Calculated properties

C₂H₉Cl₂NNiO₄ in P2₁, #4 was studied in r²SCAN+U+rVV10, where its depth of the other spin channel's band edge below the valence band maximum equals 0.37 eV and its onset of opposite-spin states above the bottom of the conduction band equals 1.36 eV.
CaFeNiO₉P₂ in Pnma, #62 was studied in r²SCAN+U, where its depth of the other spin channel's band edge below the valence band maximum equals 0.02 eV and its onset of opposite-spin states above the bottom of the conduction band equals 1.75 eV.
Within r²SCAN+U, CrLi₄O₄ in Cmcm, #63 is found to have a depth of the other spin channel's band edge below the valence band maximum of 2.14 eV and an onset of opposite-spin states above the bottom of the conduction band of 1.00 eV.
Within r²SCAN+rVV10, AmO₂(H₂AsO₄)₂·H₂O in C2/c, #15 is found to have a depth of the other spin channel's band edge below the valence band maximum of 0.14 eV and an onset of opposite-spin states above the bottom of the conduction band of 0.80 eV.